compound, space group, theory, result
HfZrO4, "P-1, No. 2", r²SCAN, bulk modulus 185 GPa
C7H11N3O, "P2_1/m, No. 11", r2SCAN+rVV10, mean Bader basin volume V_Bader of C 9.2 Å3; mean Bader basin volume V_Bader of H 5.7 Å3; mean Bader basin volume V_Bader of O 18.8 Å3; mean Bader basin volume V_Bader of N 14.0 Å3
Sr2MnZrS5, "Cmc2_1, No. 36", r2SCAN shifted to the HSE06 gap, RI at 589 nm (along a) 2.78; refractive index n_b at 589 nm 2.79; refractive index along the c axis at 589 nm 2.59
Ca2Pt3As, "R-3m, No. 166", r²SCAN, real permittivity ε′ at 633 nm -7.7; imaginary relative permittivity (2nk) at 633 nm 13